First-principles data

At the r²SCAN+rVV10 level, C14H13BrN2OS (P-1, no. 2) shows a closest C–Br contact distance of 1.90 Å.
At the HSE level, Na2SrUBr8 (P2/m, no. 10) shows a theoretical band gap of 2.89 eV.